First-principles data

When H|Ge1Si1|H at +0.02% strain with 8.5×10¹² holes per cm² is calculated with r2SCAN, the Stark shift of the gap is 44 meV.